First-principles data

1. W3VSe2Te6 (Pm, monoclinic): PBE+D3(BJ) energy of formation -0.24 eV per atom
2. Co3TeO6 (R3, rhombohedral): DFT-PBEsol (remark: not the ground state) energy of formation -0.80 eV per atom
3. WN (P63mc, hexagonal): DFT-PBE (remark: doubtful: it includes the strain energy of another functional's geometry) energy of formation -0.24 eV per atom [observed: WN (phase not stated): formation enthalpy -24 kJ/mol]
4. FePt3B4 (Pm, monoclinic): DFT-PBE (remark: doubtful: it includes the strain energy of another functional's geometry) energy of formation 0.00 eV per atom
5. AuTlMn3O8 (Cm, monoclinic): vdW-DF-cx energy of formation -1.45 eV per atom
6. Ge3CO8 (Cmmm, orthorhombic): revPBE+D3(BJ) (remark: doubtful: it includes the strain energy of another functional's geometry) energy of formation -0.82 eV per atom
7. Sc3AlB2N6 (Amm2, orthorhombic): DFT (LDA) (remark: doubtful: it includes the strain energy of another functional's geometry) energy of formation -1.18 eV per atom
8. KLaTi2O6 (Pmm2): DFT-PBE energy of formation -3.07 eV per atom
9. HfNbCN (P4/mmm, tetragonal): DFT-PBE (remark: doubtful: it includes the strain energy of another functional's geometry) energy of formation -1.06 eV per atom
10. RuCo3Si4 (R3, rhombohedral): optB88-vdW (remark: doubtful: it includes the strain energy of another functional's geometry) energy of formation -0.46 eV per atom
11. GaAl2SbAs2 (P3m1, trigonal): PET-OMAD-S (machine-learned potential) energy of formation -0.26 eV per atom
12. Ti8Si5Ge3 (C2/m, monoclinic): optB88-vdW energy of formation -0.41 eV per atom
13. Sr2Hg4CdTl (R-3m, rhombohedral): WC (remark: doubtful: it includes the strain energy of another functional's geometry) energy of formation -0.44 eV per atom
14. MgPbBi2 (P4/mmm, tetragonal): DFT-PBEsol energy of formation -0.05 eV per atom
15. TiMnCuAs (I41/amd, tetragonal): DFT-PBE energy of formation -0.38 eV per atom
16. PtAgCuAl (Pmmm, orthorhombic): WC energy of formation -0.38 eV per atom
17. PdCoNi2 (P-6m2, hexagonal): DFT-PBEsol energy of formation 0.07 eV per atom
18. GeNbCSn (R3m, rhombohedral): MACE-MPA-0 (machine-learned potential) (remark: doubtful: it includes the strain energy of another functional's geometry) energy of formation 0.28 eV per atom
19. Ba3MnO4F (C2/c, monoclinic): PBE+U energy of formation -2.91 eV per atom
20. Sn2Si (Imm2, orthorhombic): DFT-PBE energy of formation 0.12 eV per atom
21. YLiS2O8 (Amm2, orthorhombic): DFT (LDA) energy of formation -2.43 eV per atom
22. Sn3Si3N8 (Pm, monoclinic): DFT (LDA) (remark: doubtful: it includes the strain energy of another functional's geometry) energy of formation -0.63 eV per atom
23. NaCrV2O6 (Cmm2, orthorhombic): PBE+U energy of formation -2.25 eV per atom
24. Sr2OBr2 (Cmmm, orthorhombic): LAK (remark: doubtful: it includes the strain energy of another functional's geometry) energy of formation -2.59 eV per atom
25. MgAl2ZrO6 (R32, rhombohedral): DFT-PBE energy of formation -2.92 eV per atom
26. LaBa2NbO6 (P4/mmm, tetragonal): DFT-PBEsol energy of formation -2.98 eV per atom
27. TlNa2AgO2 (I4mm, tetragonal): DFT-PBE energy of formation -0.86 eV per atom
28. AuInSn2 (P-3m1, trigonal): r²SCAN+D3(BJ) (remark: doubtful: it includes the strain energy of another functional's geometry) energy of formation -0.05 eV per atom
29. SrCaNb2O6 (Imm2, orthorhombic): r²SCAN+rVV10 (remark: doubtful: it includes the strain energy of another functional's geometry) energy of formation -3.05 eV per atom
30. AgCo2AlO4 (C2/m, monoclinic): DFT-PBEsol energy of formation -1.05 eV per atom
31. In3As2Sb (I-4m2): PET-MAD-S 1.6 (machine-learned potential) energy of formation -0.32 eV per atom
32. CdNi3O4 (Pm-3m, cubic): DFT-PBE (remark: doubtful: it includes the strain energy of another functional's geometry) energy of formation -0.46 eV per atom